Simulation summary

r²SCAN predicts that ZnAu4Ca2Si3 [P-4m2] has a width of the energy range where the principal components of Re ε differ in sign of 0.00 eV and a mean interband ε″ (800–2500 nm) of 26.
r2SCAN+rVV10 predicts that MnGeOSe [P4/nmm] has a shortest Ge–O bond length of 1.69 Å, a shortest Mn–O bond length of 1.95 Å and a shortest Mn–Se bond length of 2.66 Å.